DFT results

1. amorphous InGaZnO₄ generated with a cooling rate of 270 K/ps, Ga atom (bonded to 4 O; 3.47 Å from the defect) at an O vacancy (charge +2; the missing O was bonded to 2 In and 1 Ga; nearest metals Ga at 1.9 Å, In at 2.4 Å, In at 2.6 Å, Ga at 3.5 Å and Ga at 3.5 Å): HSE06 on r2SCAN geometries (remark: such values missed their lab check; a learned potential made the glass; the sign means little, as η is near 1) ⁷¹Ga C_Q 17.0 MHz
2. cubic AlNi (Pm3̄m, no. 221), suspended (110)-oriented film, 0.61 nm in thickness,, 3-atomic-layer slab, ordered Cl adsorption on the top side at a coverage of 8.6 × 10¹⁴ atoms/cm², conduction along [11̄0] at 300 K: PBEsol on rescaled r2SCAN geometries (remark: not checked against measurements; the adsorbed atoms are so close that they probably repel and overlap) width-normalized ballistic conductance 4.93 G₀/nm, conductance per unit cross-section in the ballistic limit 0.629 ×10¹⁵ S/m², ballistic conductance per area normalized to the bulk value 0.610, conductivity ratio σ/σ_bulk assuming equal, constant relaxation times 0.366, ballistic conductance relative to the clean film along the same crystal direction 0.713
3. (100) facet of CoSi, Co/Si-terminated, with adsorbed CH₃O, slab area 1.17 × 10⁻¹⁴ cm² per cell: rev-vdW-DF2 eΦ at an adsorbate coverage of 0.9 per nm² 4.46 eV, average Bader charge per adsorbate at a coverage of 0.9 nm⁻² -0.77 e, eΦ at an adsorbate coverage of 2.6 per nm² 4.00 eV, average Bader charge per adsorbate at a coverage of 2.6 nm⁻² -0.78 e, eΦ at an adsorbate coverage of 5.1 per nm² 3.66 eV, average Bader charge per adsorbate at a coverage of 5.1 nm⁻² -0.78 e
4. Ca and Ti co-doped wurtzite AlN (8.33% and 8.33% of cation sites, respectively), film orientation (0001), 0% biaxial strain, Al₄₀Ca₄Ti₄N₄₈ simulation cell, one quasi-random structure: DFT-PBEsol (remark: not checked against measurements) stiffened longitudinal acoustic velocity along c 9.56 km/s
5. reaction HN(CH3)2* → N(CH3)2* + H* on Si-terminated tetragonal MoSi2(112) precovered with 2.4 N(CH3)2 per nm², slab area 1.24 × 10⁻¹⁴ cm² per cell: rev-vdW-DF2 (remark: this method missed its lab check on clean surfaces' barriers; any barrier to entering the layer is left out) TS energy vs. gas-phase reactant -0.23 eV
6. silicon (100) surface, 2×1 dimer reconstruction, with one hydrogen atom on each dimer atom, reaction Si-H* + MoCl5 → Si-MoCl4* + HCl at a full inhibitor layer of butylphosphonic acid (bound by BuPO3H2 + H* → PC4H10O3* + H2; 5.1 per nm²), less one molecule per cell,, 1.18 nm² of surface per supercell: r2SCAN+rVV10 (remark: an unconfirmed saddle) r‡(H–Cl) for the reacting atoms 1.52 Å, r‡(Mo–Si) for the reacting atoms 2.82 Å, r‡(Si–H) for the reacting atoms 1.87 Å, r‡(Mo–Cl) for the reacting atoms 2.41 Å
7. gaseous Co(NO)(CNMe), name: (methyl isocyanide)(nitrosyl)cobalt: ωB97M-V//ωB97X-D3(BJ) (remark: not checked against measurements; spin-contaminated; a ground state's spin is unsure) first adiabatic ionization energy 6.09 eV
8. gaseous MoO2Cl(NEt2)⁺, doublet, cation of: chloro(diethylamido)dioxomolybdenum: ωB97X-D3(BJ) (remark: the ion is at best metastable) Mo–O distance (center to ligand) 1.652 Å, internuclear separation R(Mo–Cl) 2.219 Å, internuclear separation R(Mo–N) 2.088 Å, Cl–Mo–N valence angle 114 degrees, smallest ∠(Cl–Mo–O) 112 degrees, widest angle at molybdenum between Mo–Cl and Mo–O bonds 114 degrees
9. amorphous La₂O₃/amorphous SiO₂ heterostructure, O atom (bonded to 2 Si at 1.59 to 1.60 Å with an angle of 148°; 5.6 Å into the amorphous SiO2 from the interface) in a stack: HSE06 ΔSCF (remark: atoms' shifts narrowly missed their lab check; one small model of the interface; includes this model's interface dipole) O 1s BE shift (reference: mean peak position inside the amorphous La₂O₃ film) 4.28 eV
10. cubic Co (Fm3̄m, no. 225), N interstitial, ferromagnetic, p(N₂) = 1 bar, assuming no compound formation: PBEsol on rescaled RPBE geometries (remark: the same calculation in RPBE missed its lab check on heats of solution; beyond the dilute limit, so only a formal value) log10 of the nitrogen solubility (atoms per host atom) at 100 °C -0.6
11. AlCl3 adsorbed on Ir(111): rev-vdW-DF2 shortest adsorbate-to-substrate Al–Ir bond distance 2.45 Å, shortest adsorbate-to-substrate Cl–Ir bond distance 2.47 Å, longest Al-Cl bond length in the adsorbate 2.27 Å
12. 2H-WS₂, S-site Bi: G₀W₀@r2SCAN + r2SCAN+rVV10 relaxation energies (remark: spin-orbit coupling matters here, and is left out; not converged with the cell's size; not checked against measurements) transition level ε(0/-1) measured from the VBM 0.29 eV
13. single adatom of Mo on the Ru(0001) substrate capped with one pseudomorphic Ir layer: DFT-PBEsol (remark: not checked against measurements; the added element's arrangement is assumed) lowest hopping diffusion barrier 0.615 eV
14. rhombohedral Pd₄Y₃ (R3̄, no. 148), geometry optimized at the r²SCAN level: DFT-PBEsol ballistic conductance per unit area across the (0001) plane 0.324 ×10¹⁵ S/m², ballistic conductance per unit area across the (101̄0) plane 0.285 ×10¹⁵ S/m², ballistic conductance per unit area across the (112̄0) plane 0.285 ×10¹⁵ S/m², ballistic conductance per unit area across the (101̄1) plane 0.314 ×10¹⁵ S/m²
15. gas-phase reaction In(SiH3)3 → In(SiH3)2 + SiH3: PBE0-D3(BJ) (remark: not checked against measurements) enthalpy of bond dissociation at 298 K 246.2 kJ mol⁻¹, entropy of reaction at 298 K and 1 bar 160 J/(mol K)
16. trigonal AuMg₃ (P3̄c1, no. 165), geometry optimized at the r²SCAN level: r2SCAN with spin–orbit coupling ballistic conductance per unit area across the (0001) plane 0.369 ×10¹⁵ S/m², ballistic conductance per unit area across the (101̄0) plane 0.428 ×10¹⁵ S/m², ballistic conductance per unit area across the (112̄0) plane 0.436 ×10¹⁵ S/m², ballistic conductance per unit area across the (101̄1) plane 0.417 ×10¹⁵ S/m²
17. Hf(NH) adsorbed on the Hf/N termination of HfN(100): RPBE//rev-vdW-DF2 (remark: the same calculation in rev-vdW-DF2 missed its lab check; the program warned about an electronic state) formation energy, ΔE_form, using solid Hf, NH₃ gas and H₂ gas as references 0.52 eV
18. individual Al atom on free-standing graphene with a pore-6 defect (six atoms of one ring removed) and 6 N substitutionals on the rim sites: r2SCAN+rVV10 (remark: this method missed its lab check) adsorption energy at the most stable site, relative to the isolated atom (positive = bound) 4.48 eV, energy at the most stable site relative to bulk Al -0.74 eV, energy of the most strongly bound site measured from the adatom state on the pristine sheet -3.40 eV
19. HfCl4 adsorbed on bare ZrN(100), coverage 0.73 per nm², intact: r2SCAN+rVV10 surface distortion energy 0.60 eV, adsorbate distortion energy 2.95 eV, interaction term of the adsorption energy, with adsorbate and surface in their deformed geometries -8.46 eV, nonlocal dispersion contribution to the adsorption energy -0.68 eV, change in zero-point energy upon adsorption 0.03 eV, highest-frequency harmonic mode of the adsorbate 299 cm^-1
20. gaseous Si(NMe2)3(OMe), name: tris(dimethylamino)(methoxy)silane: PBE0-D3(BJ)//ωB97X-D3(BJ) (remark: not checked against measurements) vertical ionization energy 7.45 eV, first adiabatic ionization energy 6.99 eV
21. Si₂H₆* → SiH₃SiH₂* + H* on Mo(110) precovered with 1.7 (CH₃)₃CN/nm², slab area 1.75 × 10⁻¹⁴ cm² per cell: r2SCAN+rVV10//rev-vdW-DF2 (remark: the same calculation in rev-vdW-DF2 missed its lab check on clean surfaces' barriers; the saddle is mainly another motion than the bond's breaking) reverse barrier referenced to the products adsorbed separately 3.29 eV, TS energy vs. gas-phase reactant -0.31 eV
22. an intermediate of the gas-phase silylation IrCl(CO)3 + SiH4 → Ir(SiH3)(CO)3 + HCl, singlet, whose only reacting bonds are the old Ir-Cl and the new Ir-Si: PW6B95-D3(BJ)//ωB97X-D3(BJ) (remark: not checked against measurements) 298 K enthalpy referenced to the isolated reactants -39.7 kJ mol⁻¹
23. monoclinic ZrO2 (P21/c), Cu on Zr's site, charge +2, spin 3/2, about C1 symmetry, nucleus: Cu with 4 O at 1.80 to 1.84 Å, part of the defect, 1.84 Å from the atom with the most spin: DFT-HSE06 (remark: transition-metal guests' couplings missed their lab check; a lower, rearranged state exists; the ground state is unsure) ⁶³Cu principal hyperfine coupling constant (smallest in magnitude) -21.0 MHz, principal value of A(⁶³Cu) with the second-largest magnitude -34.5 MHz, principal copper-63 hyperfine component of greatest magnitude -43.0 MHz, core spin-polarization contribution to A_iso(⁶³Cu) -1.24 MHz
24. a layer of atomic O on the Al-terminated θ-CuAl2(001) surface, 9.6 O atoms/nm²: r2SCAN+rVV10 on rescaled rev-vdW-DF2 geometries (remark: the same calculation in rev-vdW-DF2 missed its lab check on pure metals; the layer reconstructs the surface, and other reconstructions may be lower) mean adsorption energy per O atom (O taken from gaseous H2O minus H2, negative if exothermic) -2.28 eV